Computed values

Within LDA, LiAgCuTaTe4 in P222 is found to have a computed band gap of 1.00 eV.
VMnCoPt in Pmmm was studied in r2SCAN (remark: doubtful), where its density of states within about 0.2 eV of the Fermi level equals 0.552 states/eV per atom, its mean Fermi velocity equals 3.598 10⁵ m/s, its spin polarisation near the Fermi level equals -79.68 %, its shear modulus (Hill average) equals 93.93 GPa, its Young's modulus (Hill average) equals 236.2 GPa and its largest spin moment on one atom equals 3.513 μB.
Within MS1, ordered TiTa0.5Nb0.5Co6 in P4/mmm is found to have a density of states within about 0.4 eV of the Fermi level of 0.635 states/eV per atom.
TaO2 in I41/a (+4.5% shear strain between [110] and [001]) was studied in PBEsol, where its mean electron mass equals 2.21 m_e.